DFT-r2SCAN predicts that potassium hexafluoroaurate (R-3) has a computed least direct gap of 2.81 eV. r2SCAN+rVV10 predicts that MnOBr (P21/m) has a formation energy of -1.59 eV per atom. DFT-r2SCAN predicts that Na2In3 (P4/m) has a bulk modulus of 28 GPa. DFT-r2SCAN predicts that CaIr4Ga4 (P4/mmm) has a shear modulus of 78 GPa and a Young's modulus of 201 GPa. DFT-PBEsol gives Co2BeSi (Fm-3m) a mean linear thermal expansion at 300 K in the full quasi-harmonic approximation by PBEsol of 9.1 10⁻⁶/K and a share of the positive part of the expansion at 300 K that modes with a negative Grüneisen parameter cancel, by PBEsol of 0.0 %. r2SCAN+rVV10 predicts that Ra2AgSb (Fm-3m) has a formation energy of -0.75 eV per atom. DFT-r2SCAN predicts that Ir2MnAl (P4/mmm) has a magnetisation with spins free to turn of 0.00 T and a lead of the lowest order, collinear or not, over parallel spins of 70 meV per magnetic atom. DFT-r2SCAN predicts that LuZrBi (I4/mmm) has a volume of 25.6 Å³ per atom. DFT-r2SCAN predicts that Rb2AgAuTe2 (P2/m) has a density of 5.42 g/cm³, an energy above competing phases of -7 meV/atom and a cohesive energy of 2.82 eV/atom. DFT-r2SCAN predicts that NiAuBi2 (P-3m1) has a formation energy of -0.01 eV per atom. DFT-r2SCAN predicts that the (001) surface of ZrMoSi (Pnma) has a surface energy of 2.53 J/m². r2SCAN+rVV10 gives Cs4Au2(CN)Cl (Cm) a formation energy of -0.80 eV per atom. DFT-r2SCAN gives CsSnPO4 (P-3) a volume of 18.7 Å³ per atom. DFT-r2SCAN predicts that Gd6N3Cl4F5 (P-4m2) has a density of 6.77 g/cm³ and a cohesive energy of 5.64 eV/atom. r2SCAN+U predicts that double perovskite Sr2NiReO6 (remark: the magnetic order is undecided) has a net magnetic moment of 0.30 μB per atom. r2SCAN disordered spins, mean field predicts that CuFe3S5 (P21) (transition: Néel) has a mean-field Néel temperature from disordered spins of 1403 K.